Simulation summary

At the DFT (r2SCAN) level, an In atom (bonded to 6 O; 2.76 Å from the defect) at interstitial H (charge -1; as a hydroxyl; nearest metals In at 2.1 Å, In at 2.4 Å, In at 2.4 Å, In at 2.7 Å and In at 2.8 Å) in amorphous In-Ga oxide (In:Ga = 2:1) (remark: such values missed their lab check, which had only other elements; a learned potential made the glass; the structure isn't a minimum in HSE06; it may ionize in a larger cell; metals trap two of the electrons, and in HSE06 such forms are almost never as stable as charge +1) shows a C_Q (e²qQ/h) of ¹¹⁵In of 132 MHz and an EFG tensor asymmetry of 0.58.